Computed values

In2AgS3I (#8) | DFT-HSE06 (remark: without LO-TO splitting) | highest phonon wavenumber at q = 0 (without LO–TO splitting): 328 1/cm
TlTeS (#1), ε_biax = +0.75% in the (001) plane | DFT-PBEsol (remark: without LO-TO splitting) | highest phonon wavenumber at q = 0 (without LO–TO splitting): 313 1/cm
Pt7AgGe2 (#8) | DFT-PBEsol | formation energy from the elements: -0.18 eV/atom
Y2GaSi2 (P4/mbm) | DFT-r2SCAN | lattice parameter a: 6.963 Å | lattice parameter c: 4.242 Å | density: 4.905 g/cm³ | average distance from each atom to its closest neighbor: 2.654 Å
BiPbO2F (#11), +1.5% uniaxial deformation along [001] | PBEsol+D3 | theoretical energy gap: 2.18 eV
chalcopyrite InAuTe2 | HISS+SOC (remark: doubtful: the gap is so narrow that the bands may be crossed or inverted) | theoretical Eg (direct): 0.059 eV
InAu5 (#187) | PET-MAD-S 1.6 (machine-learned potential) | average volume per atom: 18.6 Å³ per atom
MgPd2Zr (#194) | DFT-PBEsol | min. optical phonon freq. at Γ (imag. as negative): 67.97 1/cm | phonon contribution to the basal-plane electrical resistivity at 300 K: 28.01 μΩ-cm | phonon-limited resistivity along the c axis at 300 K: 19.05 μΩ-cm | λ: 0.351 | average distance an electron travels between collisions at 300 K: 5.957 nm